First-principles data

NaIrS2 in #166 by r2SCAN+rVV10 => density 6.63 g/cm³, energy above competing phases 14 meV/atom, cohesive energy 4.56 eV/atom